First-principles data

Task: estimate the PBEsol result for ordered Hf2Al0.5Ga0.5 (space group P4/mcc).
Answer: volume per atom 19 Å3/atom

Task: estimate the PBEsol result for Sn3GeSi2N8 (space group Pm) ((100) biaxial strain, ε = +1.5%) (remark: doubtful).
Answer: hole eff. mass (directional harmonic avg.) 1.702 m_e

Task: estimate the PBEsol result for rhombohedral Ni3Se2 ((0001) biaxial strain, ε = -0.5%) (remark: without LO-TO splitting).
Answer: highest Γ-point phonon frequency 290 1/cm

Task: estimate the LDA result for BiTaSe4 (space group Cmmm).
Answer: electronic DOS in a window of about ±0.2 eV centered on the Fermi energy 0.236 states/eV per atom

Task: estimate the optB88-vdW result for NiFe3N (space group Pm-3m).
Answer: electronic DOS in a window of about ±0.2 eV centered on the Fermi energy 1.055 states/eV per atom, spin polarization P close to the Fermi level -49.94 % and maximum atom-resolved spin moment 2.327 μ_B

Q: What does PBEsol give for Sn2TeO5 (space group C2/c)?
A: The volume per atom is 14 Å3/atom.

Task: estimate the PBE result for Mo4CoNi (space group R-3m) (P = 6 GPa).
Answer: volume per atom 15 Å3/atom

Task: estimate the HSEsol result for a 2D sheet of ordered Sn0.5Ge0.5S2 (+1% in-plane uniaxial strain perpendicular to the shortest lattice vector).
Answer: calculated direct band gap 1.959 eV

Task: estimate the PBE result for B3AsSb2 (space group I-4m2) (remark: doubtful: it includes the strain energy of another functional's geometry).
Answer: enthalpy of formation 0.3 eV per atom

Task: estimate the EAM (force field) result for WNiCuAl (space group P4mm) (remark: doubtful: it relaxed to a cell whose proportions differ from the given one's by over 8%).
Answer: minimum optical phonon frequency ω_min at the Γ point (imaginary modes negative) 151.5 1/cm

Task: estimate the PBEsol result for O3-NaCrO2 (under uniaxial strain of -3% in the [1-100] direction) (remark: not the ground state).
Answer: net magnetic moment μ 0.8 μ_B/atom

Task: estimate the GW (G0W0 from LDA) result for rocksalt NaBr (space group Fm-3m).
Answer: calculated direct band gap 6.519 eV
Experimentally, NaBr (Fm-3m) has a band gap of 7.5 eV (NaCl structure).

Task: estimate the revPBE result for AuPtAl4 (space group Cccm).
Answer: electronic DOS in a window of about ±0.4 eV centered on the Fermi energy 0.386 states/eV per atom

Q: What does PBE give for Ca2ZrTiO6 (space group Pmm2) (remark: doubtful)?
A: The electron effective mass m* is 1.02 m_e.

Q: What does PBE give for Zr2Ti2Pt3Si5 (space group C2) (constrained to the Zr2Ti2Ge3Si5 lattice)?
A: The electronic DOS in a window of about ±0.4 eV centered on the Fermi energy is 0.677 states/eV per atom.

Task: estimate the AM05 result for Ga3PAs2 (space group P3m1) (constrained to the Al3PAs2 lattice).
Answer: hole eff. mass (directional harmonic avg.) 0.140 m_e